r2SCAN+rVV10 gives Ag2CuSbSe4 (I-42m) a mean Bader basin volume (Ag) of 23.1 Å³, a mean Bader basin volume (Cu) of 15.2 Å³, a mean Bader basin volume (Sb) of 24.1 Å³ and a mean Bader basin volume (Se) of 29.2 Å³.

r2SCAN+rVV10 predicts that orthorhombic CsK2PbCl5 (Immm, no. 71) has a field gradient Vzz (Cs) of 2.79 ×10²¹ V/m², a field gradient's asymmetry (Cs) of 1, a quadrupole coupling size (Cs) of 0.232 MHz, a highest NQR line (Cs) of 0.044 MHz, a field gradient Vzz (K) of -1.42 ×10²¹ V/m² and a field gradient's asymmetry (K) of 0.54.

DFT (r2SCAN) gives tetragonal Ba2Au4InGa3 (P-4m2, no. 115) an electrons per atom (filled shells, In 5p) of 2.3, a band centre from the Fermi level (filled shells, In 5p) of -2.86 eV, an electrons per atom (filled shells, Ga 4s) of 1.5, a band centre from the Fermi level (filled shells, Ga 4s) of -6.09 eV, an electrons per atom (filled shells, Ga 4p) of 2.5 and a band centre from the Fermi level (filled shells, Ga 4p) of -2.86 eV.

DFT (r2SCAN) gives rhombohedral BaAg6F12 (R-3m, no. 166) an elastic constant (C11) of 168 GPa, an elastic constant (C12) of 116 GPa, an elastic constant (C13) of 31.4 GPa, an elastic constant (C33) of 52.7 GPa, an elastic constant (C44) of 6.3 GPa and an elastic constant (C14) of 1.0 GPa.

DFT (r2SCAN) predicts that hexagonal ZrNi2As (P63/mmc, no. 194) has a volume of 14.2 Å³ per atom.

DFT (r2SCAN) predicts that orthorhombic La3Rh7P2 (Cmmm, no. 65) has an interband ε2 (0.5 eV) of 56, an interband ε2 (0.75 eV) of 31, an interband ε2 (1 eV) of 27, an interband ε2 (1.25 eV) of 33, an interband ε2 (1.5 eV) of 32 and an interband ε2 (2 eV) of 25.

r2SCAN+rVV10 gives orthorhombic Y5PdSb2 (Pnma, no. 62) an electrons per atom (filled shells, Sb 5p) of 3.9 and a band centre from the Fermi level (filled shells, Sb 5p) of -3.19 eV.

r2SCAN + spin-orbit coupling gives monoclinic Hg3H2As2O8 (C2/c, no. 15) a valence spin splitting of 0.00 meV, a valence spin splitting coefficient α of 0.00 eV Å, a conduction spin splitting of 0.00 meV and a conduction spin splitting coefficient α of 0.00 eV Å.

DFT (r2SCAN) gives tetragonal CaIr2GeSi (I4mm, no. 107) a permittivity at 633 nm (ε1) of 3.7 and a permittivity at 633 nm (ε2) of 15.

DFT (r2SCAN) predicts that orthorhombic Sc2Zr5In (Amm2, no. 38) has a nearest neighbours (Sc–In) of 3.14 Å, a nearest neighbours (Zr–Zr) of 3.14 Å, a nearest neighbours (Zr–In) of 3.16 Å and a nearest neighbours (Sc–Zr) of 3.18 Å.

r2SCAN shifted to the HSE06 gap + spin-orbit coupling gives rhombohedral CsRhTe2 (R-3m, no. 166) a refractive index at 589 nm (across c) of 4.11 and a refractive index at 589 nm (along c) of 3.51.

DFT (r2SCAN) predicts that Ru4Al13 (C2/m) has a bulk modulus of 148 GPa.

r2SCAN+U+rVV10 gives monoclinic CsTiBr4 (C2/c, no. 15) an effective density of valence states at 300 K of 5.3e+20 per cm³, a distance to the next valence band of its spin of 0.00 eV and a distance to the valence top of the other spin of 0.62 eV.

r2SCAN+rVV10 gives Cs3ScU2Te6 (C2/m) a mean Bader basin volume (Cs) of 40.1 Å³, a mean Bader basin volume (Sc) of 12.5 Å³, a mean Bader basin volume (U) of 24.8 Å³ and a mean Bader basin volume (Te) of 48.4 Å³.

DFT (r2SCAN) gives TaNi5 (F-43m) a nearest neighbours (Ni–Ni) of 2.29 Å and a nearest neighbours (Ta–Ni) of 2.70 Å.

DFT (r2SCAN) gives Ag3ZnGaAl (P21/m) a colour CIELAB (L*) of 91, a colour CIELAB (a*) of 0.00, a colour CIELAB (b*) of 3 and a colour CIELAB (C*) of 3.

r2SCAN+rVV10 predicts that tetragonal Sr2Rh3PtBi4 (P-4m2, no. 115) has an electrons per atom (filled shells, Bi 6p) of 3.5 and a band centre from the Fermi level (filled shells, Bi 6p) of -3.46 eV.

r2SCAN+rVV10 gives tetragonal Rb2(N3)I (P4/mbm, no. 127) an elastic constant (C11) of 37.1 GPa, an elastic constant (C12) of 14.5 GPa, an elastic constant (C13) of 10.8 GPa, an elastic constant (C33) of 31.2 GPa, an elastic constant (C44) of 11.3 GPa and an elastic constant (C66) of 14.0 GPa.

DFT (r2SCAN) gives Y2In5Ge (Pmmm) a states at the Fermi level per eV per atom of its element (Y 4d) of 0.41, a states at the Fermi level per eV per atom of its element (In 5s) of 0.096, a states at the Fermi level per eV per atom of its element (In 5p) of 0.24, a states at the Fermi level per eV per atom of its element (Ge 4s) of 0.065 and a states at the Fermi level per eV per atom of its element (Ge 4p) of 0.27.

DFT (r2SCAN) gives LaPtZn2Si (Imm2) a states at Fermi level with spin-orbit coupling of 0.48 per eV per atom and a cohesive energy with spin-orbit coupling of 4.05 eV/atom.

hybrid DFT (HSE06) gives orthorhombic GaCrF5 (Immm, no. 71) a calculated least direct gap of 3.66 eV.

DFT (r2SCAN) predicts that MgZr2TaN4 (P2/m) has a mean Bader basin volume (Mg) of 4.6 Å³, a mean Bader basin volume (Zr) of 11.1 Å³, a mean Bader basin volume (Ta) of 11.0 Å³ and a mean Bader basin volume (N) of 12.9 Å³.

DFT (r2SCAN) gives WCo2Ir (Cmcm) a shear modulus of 145 GPa, a Young's modulus of 371 GPa, a Poisson ratio of 0.28, a density of 16.2 g/cm³, a hydrostatic bulk modulus of 283 GPa and a universal anisotropy index of 0.19.

DFT (r2SCAN) gives Y2ScAuN (P4/mmm) a states at the Fermi level of 0.44 per eV per atom.